Computed values

InAlNAs in Pmm2 was studied in r2SCAN, where its density equals 5.253 g/cm³, its mean distance to the nearest neighbour equals 2.144 Å, its lattice constant a equals 3.447 Å, its lattice constant b equals 3.914 Å, its lattice constant c equals 5.407 Å and its mean distance from the N site to its 4 nearest neighbours equals 2.101 Å.

tetragonal AlC₂Fe₆Sn in P4/mmm (ordered P4/mmm structure with 33% unlike-atom pairs) was studied in r2SCAN, where its density equals 7.390 g/cm³ and its mean distance to the nearest neighbour equals 2.071 Å.

tetragonal Ba₂F₂NiO₂ in I4/mmm was studied in r2SCAN, where its density equals 5.780 g/cm³, its mean distance to the nearest neighbour equals 2.356 Å, its lattice constant a equals 4.024 Å, its lattice constant c equals 14.31 Å and its mean distance from the Ni site to its 4 nearest neighbours equals 2.012 Å.

Experimentally, unstrained YN (Fm-3m) has a density of 5.89 g/cm³ (X-ray density). rock-salt YN in Fm-3m (+1.5% uniaxial strain along [001]) was studied in HSE06, where its density equals 5.825 g/cm³, its mean distance to the nearest neighbour equals 2.433 Å, its shortest distance from N to its first shell of neighbours equals 2.433 Å, its longest distance from N to its first shell of neighbours equals 2.477 Å and its mean transverse strain equals -0.308 %.

monoclinic Al₃Au₇ in C2/m was studied in r2SCAN, where its density equals 14.05 g/cm³, its mean distance to the nearest neighbour equals 2.558 Å, its lattice constant a equals 14.27 Å, its lattice constant b equals 4.207 Å, its lattice constant c equals 5.758 Å and its β of the conventional cell equals 93.14 °.

monoclinic Al₄CdSe₇ in C2/c was studied in r2SCAN, where its density equals 4.051 g/cm³, its mean distance to the nearest neighbour equals 2.400 Å, its lattice constant a equals 16.47 Å, its lattice constant b equals 11.27 Å, its lattice constant c equals 6.987 Å and its β of the conventional cell equals 102.3 °.

Within r2SCAN, monoclinic CIn₃NP₂Si in Pm is found to have a density of 5.213 g/cm³, a mean distance to the nearest neighbour of 2.154 Å, a lattice constant a of 6.233 Å, a lattice constant b of 3.585 Å, a lattice constant c of 6.564 Å and a β of the conventional cell of 90.73 °.

cubic GaZr₃ in Pm3̄m was studied in r2SCAN, where its density equals 6.958 g/cm³, its mean distance to the nearest neighbour equals 3.071 Å, its lattice constant a equals 4.344 Å and its mean distance from the Zr site to its 12 nearest neighbours equals 3.071 Å.

tetragonal Cd₂GaLiSe₄ in I4̄2m was studied in HSE06, where its density equals 4.880 g/cm³, its mean distance to the nearest neighbour equals 2.500 Å, its lattice constant a equals 6.027 Å, its lattice constant c equals 11.57 Å and its mean distance from the Se site to its 4 nearest neighbours equals 2.579 Å.

monoclinic C₄Ge₃Sn in Pm was studied in r2SCAN, where its density equals 5.616 g/cm³, its mean distance to the nearest neighbour equals 1.822 Å, its lattice constant a equals 4.765 Å, its lattice constant b equals 2.924 Å, its lattice constant c equals 8.187 Å and its β of the conventional cell equals 94.32 °.

rhombohedral O₃VZn in R3̄ was studied in r2SCAN, where its density equals 5.420 g/cm³, its mean distance to the nearest neighbour equals 1.888 Å, its lattice constant a equals 5.031 Å, its lattice constant c equals 27.56 Å and its mean distance from the V site to its first shell of neighbours equals 1.912 Å.

cubic AgFeIr₂ in Fm3̄m was studied in PBEsol, where its density equals 16.12 g/cm³, its mean distance to the nearest neighbour equals 2.637 Å, its lattice constant a equals 6.090 Å and its mean distance from the Ag site to its 8 nearest neighbours equals 2.637 Å.

Within r2SCAN, rhombohedral Cd₃SeTe₃Zn in R3m is found to have a density of 5.602 g/cm³, a mean distance to the nearest neighbour of 2.722 Å, a lattice constant a of 4.479 Å, a lattice constant c of 44.26 Å and a mean distance from the Zn site to its 4 nearest neighbours of 2.652 Å.

monoclinic AuF₆GaK₂ in C2/m was studied in PBEsol, where its density equals 4.104 g/cm³, its lattice constant a equals 7.380 Å, its lattice constant c equals 5.927 Å, its β of the conventional cell equals 120.8 ° and its mean distance from the K site to its 4 nearest neighbours equals 2.552 Å.

As measured, P (white, I-43m) at ambient pressure has a density of 1.823 g/cm³ (given as relative density). orthorhombic phosphorus (P) in Fmmm (at p = 3 GPa) was studied in r²SCAN+D3(BJ), where its density equals 3.694 g/cm³.

tetragonal PbSe₂Zn in I4̄2d was studied in r2SCAN, where its density equals 6.552 g/cm³, its mean distance to the nearest neighbour equals 2.592 Å, its lattice constant a equals 6.967 Å, its lattice constant c equals 8.991 Å and its mean distance from the Se site to its 2 nearest neighbours equals 2.456 Å.